1. polar orthorhombic HfO2 (space group Pca2_1) with 12.5% of the cations replaced by Sc and 12.5% by Ta, cell and ions relaxed to zero stress, single Hf24Sc4Ta4O64 SQS cell: HSE (remark: not checked against measurements) unit-cell dimension a 5.230 angstrom, b 5.007 angstrom, c-axis length 5.043 angstrom
2. the antiphase boundary on (0 0 1) with displacement vector 1/2[1 -1 0] in L12 Al3Sc: r²SCAN excess volume per area, ΔV/A 0.34 angstrom, shortest aluminum-aluminum distance 2.88 angstrom, minimum Al-Sc internuclear distance 2.87 angstrom, shortest scandium-scandium distance 4.07 angstrom
3. clean W(110) compared with amorphous SiO2 with an OH density of 4.1 nm⁻², initial uptake of MoOCl4 after the inhibitor acetic acid (100 Pa; a full layer wherever it stays), 10 Pa precursor partial pressure: transition-state theory on r2SCAN+rVV10 (no better than guessing on published processes) (remark: this method missed its lab check on sticking probabilities; first steps on ideal surfaces, not a film's selectivity; one patch of a glass that a learned potential made; the limits are for a further step that takes 1 s or no time; the slab has a lower form; this approach missed its lab check on selectivity; uptake on W(110) is rough) lower estimate of log10 of the relative uptake rate, W(110) vs. SiO2, at T = 250 °C 12.1, upper estimate of log10 of the uptake rate on W(110) relative to SiO2 at 250 °C 19.4
4. a-InGaZnO4 (low density, 5.24 g/cc), In atom (neighbours O at 2.07, 2.10, 2.14 and 2.14 Å; nearest metal In at 3.15 Å; 4.55 Å from the defect) at an O vacancy (charge +1; the missing O was bonded to 2 Ga and 1 Zn; nearest metals Zn at 1.8 Å, Ga at 1.8 Å, Ga at 2.8 Å, Ga at 3.7 Å and In at 3.9 Å): HSE06 on r2SCAN geometries (remark: a learned potential made the glass; this form is never the stable one in HSE06) s-projected atomic spin population (PAW sphere) 0.004 electrons, p spin population ρp inside the atom's PAW sphere 0.002 electrons, d-orbital spin population in the atom's PAW sphere 0.000 electrons
5. interstitial Mo in amorphous La2O3, q = +5, ensemble mean over amorphous models, lowest-energy site in each: r²SCAN (remark: this method missed its lab check; a learned potential made the glass) dNN of Mo 1.87 angstrom
6. bare (111) surface of Cu2O, ordered monolayer of the carboxylic acid C7H5F9O2 (R-COOH → RCOO* + H*, R = 1H,1H,2H,2H-perfluorohexyl, H* on a surface anion), surface density 2.15 molecules per nm², 2 in each cell: rev-vdW-DF2 (remark: a non-stoichiometric surface may be more stable; protons moved, so the layer isn't quite the equation's product; includes a rearrangement of the surface) number of gauche defects in the chains 0 per cell, mean number of adsorbate–substrate bonds 1 per molecule, avg. bond length, adsorbate O to substrate Cu 1.85 angstrom
7. amorphous In-Zn-O with In:Zn = 1:1, O atom (bonded to 2 In and 1 Zn; 2.67 Å from the defect) at an O vacancy (charge +2; the missing O was bonded to 2 In and 1 Zn; nearest metals In at 2.0 Å, In at 2.1 Å, Zn at 2.8 Å, Zn at 3.3 Å and Zn at 3.5 Å): r²SCAN (remark: such values missed their lab check; a learned potential made the glass) oxygen-17 quadrupolar coupling C_Q 4.88 MHz, EFG tensor asymmetry 0.86
8. amorphous In-Ga-O with In:Ga = 2:1, O atom (bonded to 3 In; 3.15 Å from the defect) at interstitial H (charge -1; as a hydroxyl; nearest metals Ga at 2.4 Å, In at 2.7 Å, In at 2.8 Å, In at 2.8 Å and In at 3.2 Å): r²SCAN (remark: not checked against measurements; a learned potential made the glass; it may ionize in a larger cell; metals trap two of the electrons, and in HSE06 such forms are almost never as stable as charge +1; without the cell's charged background, about 0.2 eV higher per unit of positive charge; with the core hole its sign may differ) initial-state O 1s binding energy relative to the average for oxygen in the defect-free film -0.50 eV, change in the atom's initial-state O 1s binding energy on introducing the defect 0.10 eV
9. planar-constrained hexagonal h-GaN with 12.5% of the cations replaced by Mg and 12.5% by Hf, cell and ions relaxed to zero stress, single Ga36Mg6Hf6N48 SQS cell: HSE06 on r2SCAN+rVV10 geometries (remark: not checked against measurements) energy relative to the wurtzite-type (B4) structure 280.5 meV per formula unit
10. anatase TiO2 with 6 Hf for Ti in 8 formula units, one quasi-random cell, stress-free, space group C2/m, the ideal anatase cell's axes a ≤ b, single domain at 0 K and fixed strain: LDA (remark: the same calculation in r2SCAN+rVV10 missed its lab check) effective dielectric constant along the a axis over a ±1 MV/cm field range 20.7, field-induced polarization along a at 1 MV/cm 1.74 μC/cm², energy-storage density W at E = 1 MV/cm (E ∥ a) 0.87 J/cm³
11. gaseous TeCl4, name: tellurium tetrachloride: ωB97X-D3(BJ) Te Hirshfeld charge 0.63 e, lowest Cl Hirshfeld atomic charge -0.25 e, most positive Hirshfeld charge on a single Cl atom -0.06 e
12. SnClBr → SnBr + Cl (gas phase): B2GP-PLYP-D3(BJ)//ωB97X-D3(BJ) (remark: not checked against measurements) D_0 3.87 eV
13. polar orthorhombic (Pca21) ZrO2 with Mn on 6.25% of the cation sites and compensating vacancies on 3.12% of the O sites, cell and ions relaxed to zero stress, single Zr30Mn2O62 SQS cell: LDA (remark: not checked against measurements) orientationally averaged ε∞ 5.56
14. N2 O1 Si2 in Cmc21, orthorhombic, Si-site B next to a H interstitial defect, charge +1, spin 1/2, about C1 symmetry, nucleus: N with 1 B at 1.52 Å and 2 Si at 1.73 to 1.74 Å, 2.57 Å from the atom with the most spin: PBEsol on HSE06 geometries isotropic hyperfine parameter A_iso of ¹⁴N 2.79 MHz, ¹⁴N anisotropic hyperfine constant b (A∥ = a + 2b) 6.33 MHz, CQ(¹⁴N) -1.46 MHz, Voronoi spin population of the atom 0.127 electrons
15. methylated a-SiO2 representing SiOCH, with surface densities of 2.8 nm⁻² for Si-CH3 and 1.4 nm⁻² for OH, reaction [C5H9N2]* + RuO4 → [C5H9N2]O2RuO2* at a full inhibitor layer of 1,3-dimethylimidazol-2-ylidene (bound by IMe + H* → C5H9N2*; 0.7 per nm²), 10 Pa gas pressure, 1.45 nm² cell: transition-state theory on HSE06-D3(BJ)//r2SCAN+rVV10 (remark: not checked against measurements; a product has no bond to the surface, and might desorb; an unconfirmed saddle; one patch of a glass that a learned potential made; the slab may have a lower form; with estimated vibrations) decadic logarithm of the reverse reaction rate constant, k in s⁻¹, at 250 °C -5.6
16. ZrO2 in P42/nmc, interstitial Mn: HSE (remark: a lower state may be missing; less sure for a partly filled d or f shell; the host's gap may be too narrow; this method missed its lab check) ε(3+/2+) − Ev 2.94 eV, Ec − ε(3+/2+) 2.80 eV, ε(2+/+) − Ev 4.19 eV, Ec − ε(2+/+) 1.55 eV, ε(+/0) − Ev 4.66 eV, Ec − ε(+/0) 1.08 eV
17. fluorinated wurtzite ZnO(0001), with 5.6 bridging F per nm², etch step *ZnF2 + *O + HF(g) + H2O(g) → *ZnF2-F + *O-H + H2O(g) (HF splitting its H-F bond over ZnF2 and O, with H2O as the proton's relay), A = 1.08 nm² per surface cell: ωB97M-V//r2SCAN+rVV10 (remark: not checked against measurements; other bonds change too; the polar slab has an unscreened field; the product isn't quite the equation's) E_rxn, isolated reactants to isolated products -0.76 eV, ΔE_rxn (separated reactants → adsorbed products, before desorption) -1.87 eV, ΔE_des of the gaseous product 1.11 eV
18. TiN(111)–monoclinic HfO2(001)–TiN(111) sandwich structure, O atom (bonded to 4 Hf at 2.09 to 2.24 Å; 4.1 Å into the monoclinic HfO2(001) from the electrode's outer plane) in a stack: r2SCAN ΔSCF (remark: atoms' shifts narrowly missed their lab check; one small model of the interface; the oxide's binding energies are probably too high) EB(O 1s) relative to EF, calibrated to one measured peak 531.83 eV
19. two-atom system of uncharged Mn and Ge in free space, positive sign corresponds to δ+ on Ge, lowest electronic state obtained: scalar-relativistic r2SCAN dipole moment with the atoms 0.25 Å apart 0.23 D, dipole moment with the atoms 0.3 Å apart 0.60 D, dipole moment with the atoms 0.35 Å apart 0.14 D, dipole moment with the atoms 0.4 Å apart -1.24 D, dipole moment with the atoms 0.45 Å apart -1.48 D, dipole moment with the atoms 0.5 Å apart -1.47 D
20. gas-phase dissociative electron attachment e⁻ + SiF3(OtBu) → SiF3 + OtBu⁻: ωB97M-V//ωB97X-D3(BJ) (remark: not checked against measurements) minimum energy thermochemically required for the reaction at 0 K 3.77 eV
21. freestanding HfO2 membrane with (111) faces and 3 cation layers, derived from the monoclinic P21/c polymorph, H2O uptake: 4 per 49 Å² per face: HSE06 on r2SCAN+rVV10 geometries (remark: this method missed its lab check; sensitive to the arrangement of H; the k-mesh can miss a band edge) ionization energy (IE) from the bulk VBM to the mean vacuum level of the two faces 7.00 eV
22. bare TiSi2(001) in the C54 phase, reaction [C4H9O3P]H* + MoCl5 → [C4H9O3P]MoCl4* + HCl at a full inhibitor layer of butylphosphonic acid (bound by BuPO3H2 → PC4H10O3* + H*; 3.8 per nm²), slab cell with a surface area of 1.57 nm²: r2SCAN+rVV10 (remark: not checked against measurements; the separated products may be too high; the slab has a lower form) ΔE, separated reactants → separated products -0.20 eV
23. dimerized Si(100)-(2×1) surface saturated with one H atom per dimer atom, reaction Si-H* + GeH4 → Si-GeH3* + H2, slab cell with a surface area of 1.18 nm²: r2SCAN+rVV10 H-H separation at the saddle point (bond formed in the reaction) 0.88 angstrom, dTS(Ge–Si) of the bond formed in the reaction 3.10 angstrom, dTS(Si–H) of the bond cleaved in the reaction 1.90 angstrom, dTS(Ge–H) of the bond cleaved in the reaction 1.90 angstrom, lower bound on the imaginary frequency of the transition state 646 1/cm
24. Zr2Cu in I4/mmm, r2SCAN structure: r²SCAN (remark: the lattice has imaginary phonons at 295 K in one or more functionals) average Fermi velocity 4.87 ×10⁵ m/s
25. gas-phase dissociation Ni(EtCp)2 → Ni(EtCp) + EtCp: ωB97M-V//ωB97X-D3(BJ) (remark: not checked against measurements) D_0 3.46 eV
26. subsurface carbon occupying an interstitial position in Ru(0001), C coverage of 1.7 atoms/nm², most favorable site at most 2.15 Å beneath the surface: rev-vdW-DF2 height of C relative to the top atomic plane of the clean surface -0.70 angstrom, closest carbon–ruthenium contact distance 1.96 angstrom, q_Bader(C) -0.76 e
27. adsorbate-free Cu(100) surface, ordered monolayer of the phosphonic acid C4H11O3P (R-PO(OH)2 → RPO3* + H2, R = butyl), surface density 4.51 molecules per nm², 2 in each cell: rev-vdW-DF2 (remark: this kind of calculation missed its lab check; such changes were mostly too negative) ΔΦ -0.04 eV
28. CF3 + OH dissociation channel of the isolated CF3OH molecule, parent molecule: trifluoromethanol: PBE0-D3(BJ)//ωB97X-D3(BJ) (remark: not checked against measurements) D_0 4.71 eV
29. free-standing (010) slab of polar orthorhombic (Pca21) Hf0.5Zr0.5O2 with 6 cation layers, [001] polar axis, layer-by-layer Hf/Zr ordering, adsorbate-free (1×2) cell: one-shot HSE06 on r2SCAN+rVV10 orbitals and geometries (remark: not checked against measurements; it may have no barrier to the lower form; only metastable; the k-mesh can miss a band edge) average bulk-based EA of the two surfaces 2.68 eV
30. nitrogen substituting for oxygen in amorphous gallium zinc oxide with Ga:Zn = 1:5, first shell of the O site before the defect is introduced: Ga at 1.82 Å, Zn at 1.96, 2.02 and 2.38 Å: r²SCAN (remark: a learned potential made the glass; not checked against measurements, and a related check on crystals missed; the RPA puts such levels lower in energy; one site in one model) Ec − ε(+/-) 0.92 eV
31. gas-phase reaction Sb(NiPr2)3 → Sb(NHiPr)(NiPr2)2 + propene: PBE0-D3(BJ) imaginary frequency of the transition state (absolute value) 966 1/cm, transition-state C-H bond length (bond being broken) 1.690 angstrom, transition-state N-C bond length (bond being broken) 1.561 angstrom, forming N-H bond length in the transition state 1.138 angstrom
32. solid Ir(C6H10)(C5H5) (C6H10 has SMILES C=CCCC=C), molecular crystal, space group Pc, 2 formula units per primitive cell, hypothetical packing copied from the Co analogue, an ordered model of a disordered crystal: PBE0-D4//rev-vdW-DF2 (remark: the same calculation in rev-vdW-DF2 missed its lab check on differences between like compounds) magnitude of the static lattice energy (vibrations neglected) 85.4 kJ/mol, heat of sublimation at 298 K (approximated as static energy − 2RT) 80.5 kJ/mol, DFT-D4 dispersion term in the electronic sublimation energy 91.6 kJ/mol